First-principles data

DFT-r2SCAN predicts that a sheet of W2Se3S in Cm (2 layers) (remark: doubtful) has an electron affinity of 4.11 eV.
DFT (LDA) gives an isolated sheet of trigonal Sn<sub>3</sub>SSe<sub>5</sub> in P31m, #157 (2 monolayers) (remark: doubtful) an electron affinity of 5.63 eV.
HSE06@PBE gives an isolated sheet of rhombohedral Sb<sub>2</sub>Se<sub>2</sub>Te in R3m, #160 (1-layer-thick film) (remark: doubtful) an electron affinity of 3.96 eV.
PBEsol+D3(BJ) gives a (11-20)-oriented surface of PbSb2O6-type calcium metaantimonate (10.6 Å thick film) an electron affinity of 5.25 eV.
As measured, TiO2 (rutile, P42/mnm) has an electron affinity of 4 eV (single crystal, derived from Au barrier height, assuming effective mass 9 m0, Au Schottky barrier). DFT (LDA) predicts that a (001)-oriented surface of bronze-phase titanium dioxide (19.0 Å thick film) has an electron affinity of 4.91 eV.
As measured, AlN (P63mc) has an electron affinity of 1.9 eV. DFT (LDA) gives a (001)-oriented surface of cubic aluminum nitride in Fm-3m, #225 (18.2 Å thick film) an electron affinity of 1.56 eV.
RPBE gives an isolated sheet of HfSSe an electron affinity of 4.85 eV.
HSE06@PBE predicts that a (010)-oriented surface of orthorhombic gallium aluminum antimonide GaAl<sub>2</sub>Sb<sub>3</sub> in Imm2, #44 (6.6 Å thick film) has an electron affinity of 4.42 eV.